We ran PBE+D3 on Bi2O2BrI (space group P4mm) and found that its lowest optical phonon at the zone centre (negative if imaginary) is 53.66 cm⁻¹.